| crystal | case | functional | remark | result |
|---|---|---|---|---|
| interstitial O atom beneath the tetragonal MoSi<sub>2</sub>(112) surface with Si termination | 1.2 O atoms/nm², most stable site 2.15 to 4.3 Å deep | rev-vdW-DF2 | - | height of the oxygen atom over the uppermost atoms of the pristine surface -3.44 Å; shortest d(O–Si) 1.80 Å; shortest d(O–Mo) 2.03 Å; Bader charge of the oxygen atom -1.57 e |
| H⁺ + N + 2e⁻ channel in the electron ionization of gas-phase NH | - | PBE0-D3(BJ)//ωB97X-D3(BJ) | not checked against measurements | thermochemical reaction threshold ΔE(0 K) 17.11 eV |
| sinoite (disilicon dinitride oxide) | K-for-Si substitution (K<sub>Si</sub>) | HSE06 | - | nearest-neighbour distance d<sub>NN</sub> of K (neighbour: O), charge -2 2.32 Å; K displacement from the ideal lattice site, charge state -2 2.19 Å; nearest-neighbour distance d<sub>NN</sub> of K (neighbour: O), charge -3 2.31 Å; K displacement from the ideal lattice site, charge state -3 2.12 Å |
| Cl-covered monoclinic HfO<sub>2</sub>(-111), 9.2 Cl atoms/nm² | reaction Hf(py)2* + 4 Cl* → Hf vacancy + HfCl4(py)2(g) (py = pyridine) at a top Hf atom (originally bonded to 4 O and 3 Cl), 1.31 nm² cell | RPBE//r2SCAN+rVV10 | not checked against measurements; a state may be metastable; crowded by its periodic images; includes the strain of a crowded layer; may include a rearrangement of the surface | desorption energy of the etching product -0.73 eV |